First-principles data

Formula; Space group; Method; Remark; Result
Ca2Ta2O7 (100) (Fd-3m) on a TiO2 (112) (I41/amd) substrate, fit 2; -; r²SCAN+rVV10; -; "W_sep 0.785 J m-2; shortest distance across the interface 1.82 Å; dipole potential step across the interface 0.252 eV"
MgGeAs2 (110) (I-42d) on a RbSmO2 (10-11) (R-3m) substrate, fit 3; -; r²SCAN+rVV10; -; "W_sep 0.744 J m-2; shortest distance across the interface 1.82 Å; dipole potential step across the interface 3.21 eV"
RuAl (110) (Pm-3m) on an As2Te3 (100) (C2/m) substrate, fit 4; -; r²SCAN+rVV10; this method failed a lab check: work of separation; W_sep 1.91 J m-2
Fd-3m Bi2Sn2O7(110) on Fm-3m MnS(100); -; r²SCAN+rVV10 with HSE06 band edges; -; "valence band lineup (Bi2Sn2O7 measured from MnS) -2.03 eV; conduction band lineup (Bi2Sn2O7 measured from MnS) -1.33 eV"
R-3c Cr2O3(0001) on Fm-3m Na2Te(111); -; r²SCAN+rVV10 with HSE06 band edges; -; "valence band lineup (Cr2O3 measured from Na2Te) -1.08 eV; conduction band lineup (Cr2O3 measured from Na2Te) 0.742 eV"
SrTiO3 (100) (Pm-3m) on a BaTiO3 (100) (Amm2) substrate; -; r²SCAN+rVV10; -; "W_sep 2.97 J m-2; shortest distance across the interface 1.92 Å; dipole potential step across the interface -2.76 eV"
Os(0001) on BeO(11−20) (wurtzite structure); -; r²SCAN+rVV10 with HSE06 band edges; -; ΦBn 5.34 eV
Fm-3m MgO(100) on P63/mmc BaAgP(10-10); -; r²SCAN+rVV10 with HSE06 band edges; -; "valence band lineup (MgO measured from BaAgP) -3.15 eV; conduction band lineup (MgO measured from BaAgP) 2.81 eV"
VRh2; Cmcm; r2SCAN; -; "ρ 10.47 g/cm^3; energy relative to competing phases 72 meV atom⁻¹; cohesive energy (E_coh) 5.54 eV/atom; density of states at the Fermi energy 0.66 per eV per atom"
GeO2 (101) (P42/mnm) on a CsS (010) (Immm) substrate, fit 2; -; r²SCAN+rVV10 with HSE06 band edges; -; "valence band lineup (GeO2 measured from CsS) -1.94 eV; conduction band lineup (GeO2 measured from CsS) -0.897 eV"
TiSe2 (0001) (P-3m1) on a BaNb4O6 (001) (P4/mmm) substrate; -; r²SCAN+rVV10; -; "W_sep 1.18 J m-2; shortest distance across the interface 3.26 Å; work function difference (TiSe2 minus BaNb4O6) 4.29 eV"
CaNi2P2; I4/mmm; r2SCAN; -; "elastic shear modulus 82 GPa; modulus of elasticity 201 GPa"
Si (111) (Fd-3m) on a LiF (100) (Fm-3m) substrate, fit 2; -; r²SCAN+rVV10 with HSE06 band edges; -; "valence band lineup (Si measured from LiF) 5.81 eV; conduction band lineup (Si measured from LiF) -4.93 eV"
Zr5Te4 (110) (I4/m) on an YIr2 (100) (Fd-3m) substrate, fit 2; -; r²SCAN+rVV10; -; "W_sep 2.10 J m-2; shortest distance across the interface 2.47 Å; work function difference (Zr5Te4 minus YIr2) -1.24 eV"
F-43m GaP(110) on R-3m RbSmO2(10-14); -; r²SCAN+rVV10; -; "W_sep 0.641 J m-2; shortest distance across the interface 1.85 Å; dipole potential step across the interface 2.09 eV"
Hf (10-11) (P63/mmc) on a NbRu (101) (P4/mmm) substrate; -; r²SCAN+rVV10; -; "W_sep 4.42 J m-2; shortest distance across the interface 2.62 Å; work function difference (Hf minus NbRu) -0.521 eV"